According to DD-PBE0 on HSE06 geometries, B on Si's site next to Mg on Si's site in β-Si3N4 (P63/m) (charge -2, spin 1/2, about Cs symmetry, nucleus: Si with 4 N at 1.73 to 1.77 Å, 3.19 Å from the atom with the most spin, mean of 2 alike) has a spin-up minus spin-down electron count in the atom's Voronoi cell of 0.000 electrons.
According to rev-vdW-DF2, PtF6* + H* → PtF5* + HF* on Pt(111) (remark: this method missed its lab check; the path may rise further; only an estimate, as no saddle converged) has an E_a relative to separately adsorbed reactants of 0.47 eV.
At the TASK level, interstitial H near the Al2SiO5/GaN(0001) interface (GaN side of interface 2, 5.1 Å in, N face (000-1) against Al2SiO5, bonds to 1 N when q = +1, to 3 Ga when q = -1) (remark: one site in one model; a metastable level in HSE06; the same calculation in HSE06 missed its lab check) shows an E(0/-1) − E_V, with E_V of GaN of 1.42 eV.
At the r²SCAN with a full core hole level, an O atom (neighbours Ga at 1.82 Å (which has 4 O), In at 2.13 Å (5 O), In at 2.15 Å (6 O)) in amorphous In-Ga oxide (In:Ga = 1:2) (defect-free, quenched sample 2, 1 eV broadening, energy scale calibrated to ZnO's measured peak) (remark: such values missed their lab check; a learned potential made the glass) shows an O K-edge absorption onset at a cross section of 0.25 Mb of 532.00 eV, a centroid energy of the O K-edge absorption spectrum between 528 and 548 eV of 538.60 eV, a location of the 1st of 3 maxima in the O K-edge absorption cross-section of 533.3 eV, an O K-edge XAS peak position (peak 2 of 3) of 539.9 eV and a hν at O K-edge XAS peak 3 of 3 of 543.5 eV.
According to r²SCAN+rVV10//rev-vdW-DF2, the reaction Ta(cyclo[CCHCHCHCH])(Cp)* → Ta(Cp)* + cyclo[CCHCHCHCH]* on N-terminated ε-TaN(10-11) (remark: this method puts whole depositions too far uphill; an adsorbate's ring lies on the surface, and has nearly left its metal) has a Δ_rE for separately adsorbed species of 0.24 eV.
According to HSE06, a substitutional N impurity at the O site adjacent to a substitutional Ti impurity at the Hf site in ordered Hf0.5Zr0.5O2 (Pc) (atomically ordered alloy, global-minimum geometry for each charge state q) (remark: not checked against measurements) has a change in charged-state formation energy at E_F = VBM, q = +3, hydrostatic ΔV/V = -1.5% of 20 meV, a change in charged-state formation energy at E_F = VBM, q = +3, hydrostatic ΔV/V = +1.5% of -44 meV, a change in defect formation energy at -2% biaxial strain in the (001) plane for charge state +3, with the Fermi level at the VBM of 9 meV, a change in defect formation energy at +2% biaxial strain in the (001) plane for charge state +3, with the Fermi level at the VBM of -105 meV, a ΔE_f (q = +3, E_F = E_VBM) at -1% strain under uniaxial stress along [100] of 24 meV and a ΔE_f (q = +3, E_F = E_VBM) at +1% strain under uniaxial stress along [100] of -27 meV.
At the r²SCAN+rVV10 level, SiHCl3 adsorbed on bare InP(110) (coverage 0.68 per nm², intact) (remark: at best metastable, as a reacted form is lower in r2SCAN+rVV10) shows a minimum Cl-In distance between adsorbate Cl and surface In of 2.72 angstrom, a minimum Si-P distance between adsorbate Si and surface P of 2.31 angstrom, a largest adsorption-induced change in Si-Cl bond length of 0.201 angstrom and a largest adsorption-induced change in Si-H bond length of 0.029 angstrom.
At the harmonic transition-state theory on r²SCAN+rVV10//rev-vdW-DF2 level, the reaction Rh(CH2CHCHCH2)(Cp)* + O* → Rh(CH2CHCCH2)(Cp)* + OH* on Rh(111) precovered with 10.2 O per nm² (1.57 nm² of surface per periodic cell) (remark: the same calculation in rev-vdW-DF2 missed its lab check on clean surfaces' barriers; an adsorbate's ring lies on the surface, and has nearly left its metal; the barrier may be too high, as the path starts above the reactants' lowest state; the slab's lower magnetic state isn't used; may be too fast, as any rise to the separated fragments isn't counted) shows a log10 of the forward reaction rate per site in s⁻¹ at unit coverages and 200 °C of -11.5, a log10 of the forward reaction rate per site in s⁻¹ at unit coverages and 300 °C of -7.0 and a log10 of the forward reaction rate per site in s⁻¹ at unit coverages and 400 °C of -3.9.
At the r²SCAN + T-matrix and Boltzmann transport level, interstitial Cu in α-Al2O3 (R-3c) (charge +2, 1 unpaired electron, no free-carrier scattering, averaged over directions) (remark: this method missed its lab check on dopants that give free carriers; the defect's scattering is probably a little low; leaves out scattering by the defect's spin or reorientation) shows a defect concentration giving Δκ_L/κ_L,0 = −10% at 300 K of 1.1e+19 cm^-3 and a defect concentration giving Δκ_L/κ_L,0 = −50% at 300 K of 1.7e+20 cm^-3.
At the PBEsol ΔSCF on r²SCAN+rVV10 geometries level, a surface Co atom (bonded to H and 9 Co; level with the adsorbate-free surface's top heavy atom; one of 2 alike) beside the adsorbed product of the step AlHMe2 → AlMe2* + H* on clean Co(0001) (adsorbed at a surface density of 1.19 × 10¹⁴ per cm²) (remark: its lab check passed, but had no case like this; its calibration, in a metal, may not carry over; the product may have lower forms; about the mean of a spin-split line) shows a Co 2p3/2 core-level binding energy relative to E_F (calibrated against one experimental peak) of 778.19 eV.
According to HSE06-D3//r²SCAN+rVV10, Cl2 adsorbed on the clean AlN(10-10) surface (associative (non-dissociative) adsorption at 1.08 nm⁻²) (remark: not checked against measurements; at best metastable, as a reacted form is lower in r2SCAN+rVV10) has an adsorption energy (negative if bound) of -1.12 eV.
At the harmonic transition-state theory on RPBE//rev-vdW-DF2 level, the reaction CH3CH2OH* → CH3CHOH* + H* on Ir(111) precovered with 7.8 Cl per nm² (1.03 nm² cell) (remark: the search may have missed a lower arrangement of the layer; the barrier may be too low, as DFT didn't follow the whole path) shows a log10 of the site-normalized backward rate constant in s⁻¹ at unit coverages, 300 °C of 13.1 and a log₁₀ of the reaction probability per gas-surface collision at 300 °C, without blocking by the layer of -19.8.
At the r²SCAN+rVV10 level, the etch step O3(g) → O (on 1 Se) + O2 (near the surface, with no covalent bond to it) (O3 breaking its O-O bond) on monolayer WSe2 (1.51 nm² cell) (remark: not checked against measurements; a spin crossing wasn't calculated; its electronic state is in doubt) shows a reverse activation energy of 1.84 eV.
At the r²SCAN+rVV10//rev-vdW-DF2 level, atomic H adsorbed on Al-terminated θ-CuAl2(001) precovered with 2.2 hfac per nm² (1.83 nm² cell, hfac: hexafluoroacetylacetonate) (remark: the same calculation in rev-vdW-DF2 missed its lab check on clean surfaces; the layer rearranges into a lower form than its reference; the search may have missed a lower arrangement of the layer) shows a formation energy relative to H2(g) of -0.34 eV.
According to harmonic transition-state theory on rev-vdW-DF2, N2O* dissociating into NO* and N* on Mo (110) precovered with 1.1 methylbenzene per square nanometre (1.75 nm² of surface per periodic cell) (remark: this method missed its lab check on clean surfaces' barriers; an adsorbed state may be short-lived; it may split as it lands) has a log10 k_fwd (s⁻¹) at 200 °C of 13.0, a log10 k_fwd (s⁻¹) at 300 °C of 13.1 and a log10 k_fwd (s⁻¹) at 400 °C of 13.1.
At the r²SCAN+rVV10 level, Ge(100)-(2×1), with one Cl on each dimer atom, after adsorbing 0.8 O per nm² (1.28 nm² cell) (remark: a rebuilt layer, which a real surface needn't reach) shows a mean net atomic charge (Bader) before modification, surface Ge that gains 1 added O neighbors of 0.52 e, a Q_Bader (mean, after modification) of surface Ge bonded to 1 added O of 1.14 e, a mean d(Ge–Ge) of intact back bonds, pre-modification, surface Ge receiving 1 added O of 2.448 angstrom and a ⟨d(Ge–Ge)⟩ of the intact back bonds after modification for surface Ge bonded to 1 of the added O atoms of 2.437 angstrom.
At the harmonic transition-state theory on r²SCAN+rVV10//rev-vdW-DF2 level, CH3O* + SiI* formation from SiIOCH3* on the (210) plane of HfSi with a terminating Si layer (unit cell edges b < c < a) (remark: the same calculation in rev-vdW-DF2 missed its lab check on barriers) shows a log10 k_fwd (s⁻¹) at 200 °C of 6.0, a log10 k_fwd (s⁻¹) at 300 °C of 7.3, a log10 k_fwd (s⁻¹) at 400 °C of 8.2 and a log10 of the site-normalized backward rate constant in s⁻¹ at unit coverages, 300 °C of 7.5.
At the r²SCAN molecular dynamics level, one impact of a neutral 25 eV Ar atom on initially bare TiN(100), after adding 8.4 O per nm² (incident along the normal, aimed at a point 0.1 Å from the highest Ti atom, on a line that passes 0.10 Å from Ti at the top and 1.90 Å from O 0.2 Å above the top, slab at 0 K, depths below the host's highest atom, negative above it) (remark: one trajectory, not a mean) shows a distance between the projectile and the closest atom at time 1.2 fs of 4.26 angstrom, a distance between the projectile and the closest atom at time 7.1 fs of 3.61 angstrom, a distance between the projectile and the closest atom at time 13 fs of 2.96 angstrom, a distance between the projectile and the closest atom at time 18.9 fs of 2.31 angstrom, a distance between the projectile and the closest atom at time 24.9 fs of 1.72 angstrom and a distance between the projectile and the closest atom at time 28.7 fs of 1.53 angstrom.
At the PBEsol level, a lone Co adatom on Ta(110) with Co substituting for one in four surface-layer atoms (remark: it's partly embedded in the top layer; functionals disagree on its spin; the added element's arrangement is assumed) shows a minimum adatom–Co distance in the ground-state adsorption geometry of 2.17 angstrom, an adatom z coordinate at its ground-state site, with the clean surface's topmost atom at z = 0 of 0.12 angstrom, a Bader charge at the preferred adsorption site of -0.75 e and an abs(m_s) of the adatom from Hirshfeld partitioning, lowest-energy adsorption site of 0.00 Bohr magnetons.
According to r2SCAN, B trapped at a vacancy of Si in ZrSi2 (Cmcm) (the lowest of the inequivalent Si sites, B next to 2 Si) has a smallest ħω of the three localized B modes in a rigid host lattice of 41 meV, a second-lowest of the three local vibrational mode energies of B (host atoms fixed) of 48 meV and an energy of the highest of the three local vibrational modes of B in a frozen host lattice of 68 meV.
At the optB88-vdW//rev-vdW-DF2 level, the reaction Hf(HCl)Cp(NH)Cl2* → HfCp(NH)Cl2* + HCl* on Hf/N-terminated HfN(100) (remark: the same calculation in rev-vdW-DF2 missed its lab check; an adsorbate's ring lies on the surface, and has nearly left its metal; the barrier may be far too high, as the path may not begin at the reactant's lowest pose; only an estimate, as no saddle converged; a reactant or product has no intact minimum) shows an activation energy (E_a) relative to the adsorbed reactant state of 0.52 eV.
According to HSE06, a substitutional Be dopant adjacent to a substitutional Ge dopant in diamond (C) (most stable geometry for each charge state) (remark: the pair may not be bound) has a (1-/2-) double acceptor level above the valence band of 4.35 eV, a pressure coefficient of ε(-1/-2) − E_V of 7 meV/GPa and a pressure derivative of the (-1/-2) level depth below the conduction-band minimum of -2 meV/GPa.
According to r²SCAN-D4 on a saddle from the learned potential OrbMol-v2, the gas-phase silylation RuCl4 + SiH2Cl2 → Ru(SiHCl2)Cl3 + HCl (remark: not checked against measurements; DFT didn't confirm this saddle; a ground state's spin is unsure) has a relative electronic energy of the TS, triplet path, referenced to infinitely separated reactants of -9.6 kJ mol⁻¹.
At the LAK on r²SCAN geometries level, a Zn atom (bonded to 4 O; 2.58 Å from the defect) at interstitial H (charge -1; as a hydroxyl; nearest metals Ga at 2.5 Å, Zn at 2.6 Å, Ga at 2.7 Å, Zn at 2.7 Å and Zn at 2.9 Å) in amorphous gallium zinc oxide with an atomic Ga:Zn ratio of 2:1 (remark: such values missed their lab check; a learned potential made the glass; metals trap two of the electrons; includes a lasting rearrangement of the glass) shows a ⁶⁷Zn quadrupole coupling constant (C_Q) of -10.5 MHz.